At the PBE level, Ga replacing Si in tetragonal ordered Ge0.5Si0.5O2 (space group I-4) (1 out of 5) shows a cell parameter a of 5.062 angstrom, a unit cell dimension c of 7.672 angstrom, a mean distance between the dopant and its 4 nearest neighbours of 1.845 angstrom and a ΔV_atom/V_atom of 2.814 %. According to MACE-MPA-0 (machine-learned potential), trigonal CaMg2Bi2 (space group P-3m1) has an E_f of -0.54 eV per atom.